Calculated properties

Within vdW-DF, a sheet of In₂Ga₂Se₃Te [Pm] (3-layer) is found to have an energy of cleavage of 0.15 J/m^2.

A sheet of TeSe2 [C2] (5 layers) was studied in SCAN+rVV10, where its energy of cleavage equals 0.36 J/m^2.